First-principles data

Calculations on the (010) surface plane of orthorhombic W6Mo (Fmmm) (8.9 Å film) with DFT (PBEsol) (remark: doubtful) yield a density of states within about 0.2 eV of the Fermi energy of 0.801 states/eV per atom.
With HSE06 hybrid DFT, we obtain for a neutral Pd-on-Se antisite defect (PdSe) in rhombohedral Pd2Se3 (R-3c) (30-atom cell) a density of states within about 0.4 eV of the Fermi energy of 0.407 states/eV per atom.
With r2SCAN meta-GGA, we obtain for a P-for-N substitution (PN) (6-fold site) in orthorhombic ordered Mg2.5Zn0.5N2 (Pmmn) (1 in 16) a lattice parameter a of 6.837 Å, a b lattice parameter of 7.111 Å, a c lattice constant of 5.187 Å, a ⟨d⟩ from the doped site to its 6 NNs of 2.432 Å and a relative change in volume per atom of 3.842 %.
Calculations on the (010) surface of HfIrAl2 (Cmcm) (9.6 Å film) with HSE06 hybrid DFT yield a workfunction of 3.47 eV.
With HSE06 hybrid DFT, we obtain for KTaO3 (Amm2) (remark: doubtful) a hole effective mass (harmonic mean over directions) of 1.401 m_e.
With HSE06 hybrid DFT, we obtain for rhombohedral Sc5Hf3N8 (R-3m) a density of states within about 0.4 eV of the Fermi energy of 0.161 states/eV per atom.
With r²SCAN+rVV10, we obtain for Sb substituting for Pd in K2PdS2 (Immm) (1 in 7) a calculated maximum bandgap in the neighbourhood of the Fermi energy of 0.639 eV and a calculated gap between the highest occupied and lowest unoccupied levels of 0.639 eV.
With PBEsol+SOC, we obtain for a (001) film of Ti2Co (about 10 Å thick ({100} on the underlying cubic axes), with Nb for the outermost Ti) a density of states within about 0.2 eV of the Fermi energy of 1.340 states/eV per atom, a largest on-site spin moment of 0.820 Bohr magnetons and a maximum on-site orbital magnetic moment (absolute value) of 0.039 Bohr magnetons.